crystal  case  theory  remark  log10 of the equilibrium fractional coverage by the intact molecule, ignoring reactions (250 °C)
a-HfO2 (6.7 OH/nm²)  tetrakis(dimethylamido)hafnium adsorbed on a full inhibitor layer of benzoic acid (bound by PhCOOH + OH* → C7H5O2* + H2O; 5.0 per nm²), 1.19 nm² supercell, gas pressure 10 Pa  transition-state theory on rev-vdW-DF2//r2SCAN+rVV10  not checked against measurements; one patch of a glass that a learned potential made; with estimated vibrations  -9.8
TiN(111):NH (one NH in each N site of the next layer to grow)  tricarbonyl(trimethylenemethane)ruthenium adsorbed, 0.93 nm² supercell, gas pressure 10 Pa  transition-state theory on rev-vdW-DF2//r2SCAN+rVV10  not checked against measurements  -9.8